Computed values

Q: What does GGA-PBEsol give for Al self-diffusion along the coherent interface of Al(111) with Ti-terminated TiN(111) (matched at 1:1 surface cells, rotated by 0°, TiN strained by -5.6% and -5.6%) (remark: the same calculation in r2SCAN missed its lab check; an idealized interface)?
A: The formation energy of an Al vacancy, E_f^vac is 0.76 eV.

Task: estimate the RPBE result for Al self-diffusion along the Σ19 (331)[1-10] symmetric tilt grain boundary in fcc Al (remark: the same calculation in r2SCAN missed its lab check).
Answer: formation energy of an Al vacancy, E_f^vac 0.51 eV and E^f_SIA (Al) 0.37 eV